rev-vdW-DF2 predicts that SiH3CH3 adsorbed on Si-terminated C54-TiSi2(111) precovered with 10.3 Cl per nm² (1.36 nm² cell) (remark: the surface itself rearranges; the layer rearranges into a lower form than its reference; may include a further rebuilding of the surface) has a d(C–H) in the adsorbate of 1.10 angstrom, a d(C–Si) in the adsorbate of 1.88 angstrom and a r_max(Si–H), adsorbate-internal bonds of 1.50 angstrom.